Relaxed structures from a DFT study of Si on B's site at the perfect screw dislocation in BN (F-43m)

They can include metastable forms and reference structures, such as a clean host or a free molecule. Learned potentials proposed many of the starting structures, and made any amorphous part.

The defect in the dipole's cell (B287N288Si, charge +1), relaxed in r2SCAN:
576
Lattice="13.5706 -12.5353 1.2763 13.1723 12.5353 -1.2763 0 0 10.2107" pbc="T T T"
N 7.885 5.993 -0.604
B 9.375 6.498 -0.478
N 9.375 8.049 -0.456
N 10.877 3.886 -0.353
N 16.78 6.031 -0.355
B 18.257 6.561 -0.428
N 15.313 3.932 -0.271
B 12.351 4.42 -0.31
B 16.777 4.474 -0.324
N 12.345 5.983 -0.335
B 13.817 6.521 -0.31
N 13.812 8.084 -0.284
B 10.853 8.571 -0.339
B 15.281 8.623 -0.278
N 10.85 10.127 -0.252
N 13.871 1.823 -0.154
B 15.321 2.368 -0.188
N 15.264 10.189 -0.199
B 12.306 10.673 -0.17
N 12.475 -0.291 0.031
N 16.862 -0.237 0.028
B 9.506 0.194 0.009
B 25.1 0.216 0.01
B 2.743 0.285 0.023
B 13.913 0.255 -0.016
B 16.919 -1.812 0.197
N 8.152 -0.386 0.244
B 7.049 0.387 0.243
N 2.71 1.852 0.167
N 11.048 -2.4 0.252
B 4.162 2.398 0.251
N 4.162 3.953 0.34
B 19.947 -3.906 0.513
N 19.942 -2.339 0.464
B 8.084 -1.858 0.48
N 7.13 1.864 0.506
B 22 2.347 0.532
N 22.007 3.899 0.512
B 5.64 4.475 0.458
B 7.132 6.532 0.604
B 6.572 -3.894 0.768
N 6.571 -2.335 0.815
B 21.453 -1.863 0.792
N 20.493 1.869 0.781
B 8.649 2.33 0.792
N 8.64 3.893 0.763
B 18.995 4.486 0.829
N 10.121 5.97 0.844
N 19.007 6.033 0.8
N 5.085 -4.417 0.866
N 17.524 3.956 0.941
B 10.128 4.41 0.865
B 11.6 6.497 0.92
B 16.033 6.547 0.944
N 11.597 8.057 0.948
N 21.522 -0.383 1.024
B 20.414 0.385 1.042
B 17.514 2.4 1.034
N 13.1 3.906 0.999
B 14.566 4.446 0.994
N 14.562 6.009 0.967
N 16.03 8.109 0.966
B 13.066 8.595 1.003
B 3.55 -1.806 1.083
N 11.66 1.797 1.079
N 16.072 1.852 1.113
B 13.115 2.339 1.08
N 13.054 10.161 1.083
B 14.511 10.704 1.12
N 25.849 -0.292 1.245
N 10.29 -0.32 1.342
N 14.668 -0.263 1.302
N 3.497 -0.234 1.253
N 19.065 -0.205 1.302
B 11.716 0.224 1.266
B 22.877 0.187 1.266
B 0.55 0.254 1.292
B 4.923 0.323 1.332
B 16.105 0.283 1.257
B 14.707 -1.831 1.433
N 11.88 -10.738 1.479
B 13.334 -10.194 1.476
B 13.268 -3.936 1.549
N 13.253 -2.374 1.469
B 10.299 -1.878 1.525
N 4.908 1.879 1.524
N 13.306 -8.627 1.552
B 14.777 -8.088 1.559
N 14.767 -6.526 1.586
B 11.804 -6.03 1.63
B 16.241 -5.991 1.611
N 11.798 -4.475 1.603
N 16.233 -4.428 1.588
B 17.709 -3.9 1.631
N 17.689 -2.328 1.551
B 19.156 -1.8 1.585
N 22.795 1.785 1.616
B 10.33 -8.116 1.688
N 10.32 -6.562 1.705
N 8.837 -2.419 1.701
B 6.368 2.41 1.708
N 19.213 -6.509 1.757
B 8.828 -3.946 1.774
N 6.389 3.945 1.782
N 20.702 -4.446 1.872
B 21.245 4.452 1.886
N 7.885 5.993 1.948
B 7.321 -5.987 1.956
N 7.327 -4.439 1.959
B 7.886 4.437 1.952
B 22.2 -3.955 2.053
N 22.207 -2.419 2.123
B 19.724 2.417 2.135
N 19.753 3.951 2.052
B 9.375 6.498 2.074
B 18.257 6.561 2.124
N 9.375 8.048 2.096
B 4.333 -3.894 2.202
N 9.427 1.778 2.227
N 10.877 3.886 2.199
B 12.35 4.42 2.242
B 16.777 4.474 2.228
N 12.345 5.983 2.218
N 16.78 6.031 2.198
B 13.817 6.521 2.243
B 10.853 8.573 2.211
N 4.316 -2.325 2.281
B 23.671 -1.887 2.299
B 5.786 -1.792 2.25
N 18.272 1.882 2.309
B 10.894 2.316 2.28
N 15.313 3.933 2.281
N 13.812 8.084 2.268
B 15.281 8.623 2.275
N 10.849 10.131 2.296
N 13.871 1.824 2.399
B 15.322 2.368 2.365
N 15.264 10.189 2.354
B 12.306 10.675 2.38
N 1.301 -0.262 2.528
N 23.662 -0.32 2.483
N 5.696 -0.206 2.533
B 13.913 0.255 2.537
B 18.287 0.323 2.502
N 12.474 -0.291 2.584
N 16.867 -0.234 2.579
B 9.506 0.194 2.562
B 25.093 0.223 2.559
B 2.744 0.285 2.575
N 14.08 -10.711 2.709
B 15.535 -10.167 2.743
B 12.502 -1.856 2.722
B 16.921 -1.809 2.748
N 2.711 1.852 2.719
B 11.1 -10.212 2.827
N 15.52 -8.603 2.825
N 14.014 -4.451 2.836
B 15.484 -3.913 2.831
N 11.048 -2.401 2.804
N 15.465 -2.347 2.753
N 8.152 -0.386 2.797
B 7.049 0.388 2.796
B 4.163 2.398 2.803
N 11.078 -8.646 2.902
B 12.558 -8.11 2.86
B 16.989 -8.065 2.88
N 12.547 -6.55 2.885
N 16.986 -6.506 2.91
B 14.023 -6.012 2.861
B 11.052 -3.954 2.89
N 4.162 3.953 2.892
B 9.573 -6.029 3.03
B 18.466 -5.982 2.986
N 9.574 -4.484 3.005
N 18.461 -4.42 2.966
N 19.944 -2.337 3.016
B 8.084 -1.857 3.033
B 22.02 2.337 3.027
B 5.64 4.475 3.01
B 19.947 -3.904 3.065
N 7.13 1.864 3.059
N 22.009 3.899 3.062
N 8.079 -6.536 3.158
B 7.132 6.532 3.156
B 6.572 -3.894 3.32
B 21.453 -1.863 3.343
N 20.498 1.868 3.329
B 8.649 2.33 3.345
N 8.64 3.893 3.316
N 5.085 -4.417 3.419
N 6.571 -2.334 3.368
B 10.128 4.41 3.417
B 19 4.483 3.376
N 10.121 5.97 3.397
N 19.008 6.031 3.351
N 17.526 3.956 3.492
B 14.565 4.446 3.546
N 14.562 6.009 3.519
B 11.6 6.498 3.472
B 16.033 6.548 3.496
N 11.597 8.058 3.5
N 16.029 8.11 3.518
B 3.551 -1.806 3.636
N 21.523 -0.385 3.577
B 20.417 0.386 3.586
N 11.659 1.797 3.632
B 13.114 2.339 3.632
B 17.522 2.402 3.581
N 13.099 3.906 3.551
B 13.066 8.596 3.555
N 13.053 10.162 3.635
N 16.075 1.853 3.663
B 14.51 10.705 3.672
N 25.85 -0.29 3.794
N 3.497 -0.234 3.805
B 11.716 0.224 3.818
B 22.879 0.184 3.803
B 0.551 0.255 3.842
B 16.108 0.285 3.807
N 10.29 -0.32 3.895
N 14.67 -0.262 3.854
N 19.068 -0.205 3.853
B 4.923 0.324 3.885
N 11.863 -10.735 4.024
B 13.327 -10.193 4.023
N 13.253 -2.373 4.022
B 14.708 -1.83 3.985
N 13.304 -8.627 4.104
B 14.776 -8.088 4.11
N 14.767 -6.526 4.138
N 16.234 -4.427 4.141
B 13.268 -3.935 4.101
N 17.69 -2.327 4.104
B 10.299 -1.878 4.077
B 19.157 -1.798 4.135
N 22.799 1.785 4.142
N 4.908 1.879 4.077
B 10.329 -8.116 4.236
B 11.803 -6.03 4.182
B 16.241 -5.99 4.163
N 11.798 -4.474 4.155
B 17.709 -3.899 4.183
N 10.321 -6.561 4.258
N 19.214 -6.509 4.31
B 8.828 -3.948 4.325
N 8.837 -2.419 4.253
B 6.368 2.41 4.261
N 6.389 3.945 4.335
N 20.703 -4.446 4.425
B 21.252 4.449 4.422
B 7.325 -5.992 4.503
N 7.328 -4.441 4.51
B 7.886 4.437 4.505
N 7.885 5.993 4.501
B 22.2 -3.957 4.606
N 19.756 3.949 4.603
B 9.375 6.497 4.627
N 9.375 8.048 4.649
N 22.209 -2.422 4.675
B 19.731 2.417 4.675
N 16.779 6.031 4.749
B 18.257 6.561 4.673
B 4.333 -3.894 4.754
N 4.316 -2.325 4.834
B 23.674 -1.894 4.847
B 5.786 -1.791 4.802
N 9.427 1.778 4.78
B 10.894 2.316 4.832
N 10.877 3.886 4.752
N 15.312 3.933 4.833
B 12.35 4.42 4.795
B 16.777 4.475 4.778
N 12.345 5.983 4.771
B 13.817 6.521 4.795
N 13.811 8.084 4.821
B 10.853 8.572 4.764
B 15.281 8.623 4.828
N 10.849 10.131 4.849
N 13.87 1.824 4.95
N 18.276 1.881 4.86
B 15.32 2.369 4.914
N 15.263 10.189 4.906
B 12.306 10.673 4.933
N 23.67 -0.328 5.026
B 18.289 0.324 5.05
N 1.3 -0.261 5.08
N 12.474 -0.291 5.136
N 5.696 -0.205 5.085
N 16.868 -0.234 5.131
B 9.506 0.194 5.114
B 25.102 0.218 5.106
B 2.743 0.285 5.128
B 13.912 0.255 5.088
N 14.08 -10.71 5.257
B 15.536 -10.166 5.293
N 15.465 -2.347 5.305
B 12.502 -1.856 5.274
B 16.922 -1.808 5.3
N 8.152 -0.386 5.349
B 7.049 0.388 5.349
N 2.71 1.852 5.272
B 11.108 -10.212 5.365
N 15.52 -8.603 5.376
B 12.56 -8.109 5.411
B 16.99 -8.065 5.432
N 12.548 -6.549 5.437
B 14.024 -6.011 5.413
N 14.015 -4.45 5.389
B 11.053 -3.954 5.442
B 15.484 -3.913 5.383
N 11.048 -2.4 5.357
B 4.162 2.398 5.356
N 4.162 3.953 5.445
N 11.081 -8.645 5.452
N 16.986 -6.506 5.462
B 18.466 -5.983 5.538
N 18.461 -4.421 5.518
B 22.045 2.327 5.51
B 9.574 -6.028 5.579
N 9.575 -4.484 5.558
B 19.947 -3.906 5.617
N 19.946 -2.339 5.57
B 8.084 -1.857 5.585
N 7.13 1.864 5.611
N 22.016 3.894 5.606
B 5.64 4.475 5.563
N 8.081 -6.537 5.707
B 7.132 6.531 5.709
B 6.572 -3.893 5.87
N 6.571 -2.334 5.919
B 21.454 -1.871 5.894
N 20.507 1.861 5.885
B 8.649 2.33 5.897
N 8.64 3.892 5.869
B 18.996 4.485 5.921
N 10.121 5.97 5.95
N 19.007 6.032 5.901
N 5.085 -4.417 5.971
N 17.524 3.956 6.041
B 10.128 4.41 5.97
B 11.6 6.498 6.025
B 16.033 6.547 6.048
N 21.53 -0.392 6.123
B 20.42 0.375 6.133
B 17.51 2.402 6.125
N 13.1 3.906 6.104
B 14.565 4.446 6.098
N 14.562 6.009 6.072
N 11.597 8.058 6.053
N 16.03 8.109 6.071
B 13.066 8.596 6.108
B 3.55 -1.806 6.189
N 11.659 1.797 6.184
N 16.069 1.852 6.212
B 13.115 2.34 6.184
N 13.053 10.161 6.187
B 14.51 10.704 6.225
N 25.849 -0.291 6.347
B 22.903 0.144 6.325
N 10.29 -0.32 6.447
N 14.669 -0.262 6.406
N 3.497 -0.234 6.358
N 19.071 -0.207 6.41
B 11.716 0.225 6.37
B 0.551 0.254 6.395
B 4.923 0.324 6.438
B 16.105 0.284 6.357
B 14.708 -1.831 6.538
N 11.878 -10.734 6.566
B 13.337 -10.192 6.569
N 13.254 -2.373 6.574
B 10.299 -1.878 6.63
N 22.857 1.739 6.607
N 4.907 1.879 6.63
N 13.307 -8.626 6.655
B 14.778 -8.087 6.662
N 14.768 -6.526 6.69
B 11.806 -6.029 6.734
B 16.242 -5.99 6.716
N 11.798 -4.474 6.708
N 16.234 -4.427 6.693
B 13.268 -3.935 6.653
B 17.709 -3.9 6.736
N 17.691 -2.328 6.657
B 19.158 -1.802 6.69
B 10.337 -8.115 6.781
N 10.322 -6.561 6.809
N 8.837 -2.418 6.806
B 6.368 2.41 6.813
N 19.213 -6.509 6.862
B 8.829 -3.946 6.876
N 6.389 3.945 6.888
B 7.322 -5.984 7.048
N 20.703 -4.447 6.978
B 21.237 4.485 6.96
N 7.327 -4.438 7.059
B 7.885 4.437 7.058
N 7.885 5.992 7.054
B 22.2 -3.959 7.16
N 22.208 -2.423 7.23
B 19.675 2.417 7.223
N 19.749 3.95 7.154
B 9.375 6.497 7.18
B 18.257 6.561 7.226
N 9.375 8.048 7.203
B 4.333 -3.894 7.306
N 9.427 1.777 7.333
N 10.877 3.886 7.305
B 12.351 4.42 7.348
B 16.777 4.474 7.331
N 12.345 5.983 7.323
N 16.78 6.031 7.302
B 13.817 6.521 7.348
B 10.853 8.571 7.318
N 4.316 -2.325 7.386
B 23.674 -1.896 7.405
B 5.786 -1.792 7.355
N 18.251 1.88 7.404
B 10.894 2.316 7.385
N 15.313 3.932 7.386
N 13.812 8.084 7.374
B 15.281 8.623 7.38
N 10.85 10.129 7.404
N 13.871 1.824 7.503
B 15.32 2.369 7.467
N 15.264 10.189 7.459
B 12.306 10.673 7.487
N 1.3 -0.261 7.633
N 23.667 -0.329 7.584
N 5.696 -0.206 7.638
B 13.913 0.255 7.641
B 18.278 0.317 7.6
N 12.475 -0.29 7.689
N 16.864 -0.237 7.683
B 9.506 0.194 7.667
B 25.101 0.216 7.663
B 2.743 0.285 7.68
N 14.08 -10.71 7.81
B 15.536 -10.167 7.847
B 12.503 -1.855 7.827
N 2.71 1.852 7.825
B 11.155 -10.218 7.895
N 15.52 -8.603 7.929
N 14.015 -4.45 7.941
B 15.484 -3.914 7.936
N 11.049 -2.4 7.909
N 15.464 -2.348 7.858
B 16.92 -1.812 7.853
N 8.152 -0.386 7.902
B 7.048 0.387 7.901
B 4.162 2.398 7.908
N 11.085 -8.647 8.002
B 12.567 -8.107 7.963
B 16.99 -8.065 7.985
N 12.55 -6.548 7.989
N 16.986 -6.507 8.015
B 14.025 -6.011 7.966
B 11.054 -3.952 7.995
Si 22.01 2.286 8.044
N 4.162 3.953 7.998
B 9.578 -6.022 8.128
B 18.466 -5.983 8.091
N 9.576 -4.482 8.109
N 18.461 -4.422 8.071
N 19.944 -2.339 8.124
B 8.084 -1.858 8.138
B 5.64 4.475 8.116
B 19.947 -3.907 8.171
N 7.13 1.864 8.164
N 22.006 3.989 8.162
N 8.076 -6.522 8.251
B 7.132 6.531 8.262
B 6.572 -3.894 8.423
B 21.453 -1.87 8.446
N 8.64 3.892 8.421
N 5.085 -4.418 8.523
N 6.571 -2.335 8.472
N 20.392 1.836 8.465
B 8.649 2.33 8.45
B 10.128 4.41 8.523
B 18.993 4.486 8.484
N 10.121 5.97 8.502
N 19.007 6.031 8.456
N 17.524 3.955 8.597
N 14.562 6.009 8.625
B 11.6 6.497 8.578
B 16.034 6.547 8.601
N 11.597 8.057 8.606
N 16.03 8.109 8.624
B 3.55 -1.806 8.741
N 21.52 -0.378 8.678
B 20.379 0.346 8.717
N 11.66 1.797 8.737
B 13.115 2.339 8.738
B 17.511 2.401 8.689
N 13.1 3.906 8.657
B 14.566 4.446 8.652
B 13.066 8.596 8.661
N 13.053 10.161 8.741
N 16.071 1.852 8.769
B 14.51 10.704 8.778
N 25.849 -0.292 8.901
N 3.497 -0.234 8.911
B 22.901 0.146 8.93
B 11.716 0.224 8.923
B 0.55 0.254 8.949
B 16.105 0.283 8.913
N 10.29 -0.32 9
N 14.669 -0.262 8.959
N 19.049 -0.227 8.97
B 4.923 0.323 8.99
N 11.871 -10.739 9.123
B 13.335 -10.194 9.128
N 13.254 -2.373 9.127
B 14.707 -1.831 9.091
N 13.306 -8.628 9.209
B 14.778 -8.088 9.216
N 14.767 -6.527 9.243
N 16.232 -4.429 9.246
B 13.269 -3.934 9.206
N 17.686 -2.334 9.21
B 10.299 -1.878 9.182
B 19.15 -1.812 9.247
N 4.907 1.879 9.182
B 10.357 -8.088 9.339
B 11.811 -6.023 9.287
B 16.241 -5.991 9.269
N 11.8 -4.471 9.26
B 17.707 -3.903 9.289
N 22.862 1.737 9.328
N 10.33 -6.55 9.361
N 19.213 -6.509 9.415
B 8.829 -3.947 9.43
N 8.837 -2.419 9.358
B 6.368 2.41 9.366
N 6.389 3.945 9.441
N 20.702 -4.447 9.531
B 7.32 -5.987 9.61
N 7.328 -4.441 9.615
B 7.885 4.437 9.61
B 21.232 4.473 9.562
B 22.199 -3.956 9.712
N 19.749 3.952 9.712
N 22.206 -2.42 9.781
B 19.694 2.417 9.814
B 4.333 -3.894 9.859
N 4.316 -2.325 9.939
B 5.786 -1.792 9.908
N 9.427 1.777 9.885
B 10.894 2.316 9.938
B 23.676 -1.897 9.963
N 18.26 1.879 9.974
N 23.671 -0.341 10.147
N 1.3 -0.262 10.186
N 5.696 -0.206 10.191
B 18.279 0.316 10.168
N 14.079 -10.711 10.364
B 15.535 -10.167 10.4
N 15.463 -2.348 10.411
B 12.503 -1.856 10.38
B 11.138 -10.218 10.495
N 15.52 -8.603 10.483
B 12.565 -8.108 10.519
B 16.989 -8.065 10.538
N 12.549 -6.549 10.543
B 14.025 -6.012 10.52
N 14.014 -4.451 10.495
B 11.054 -3.953 10.549
B 15.483 -3.914 10.489
N 11.081 -8.646 10.559
N 16.986 -6.507 10.568
B 18.466 -5.983 10.644
N 18.46 -4.422 10.624
B 9.575 -6.024 10.69
N 9.575 -4.483 10.664
N 8.075 -6.527 10.821
